Simulation summary

orthorhombic zinc germanium nitride (space group Pna2_1), p-type transport
functional: r2SCAN + spin-orbit coupling
maximum PF/τ at 300 K with a Seebeck coefficient of at least 100 μV/K in magnitude: 12 ×10¹⁰ W/(m K² s)

TlSmS2 (space group R-3m), electron carriers
functional: HSE06
thermoelectric power (TEP) at 600 K with doping of 1e+18 per cubic centimetre: -725 μV K⁻¹
thermoelectric power (TEP) at 600 K with doping of 1e+19 per cubic centimetre: -527 μV K⁻¹
thermoelectric power (TEP) at 600 K with doping of 1e+20 per cubic centimetre: -330 μV K⁻¹
thermoelectric power (TEP) at 600 K with doping of 1e+21 per cubic centimetre: -146 μV K⁻¹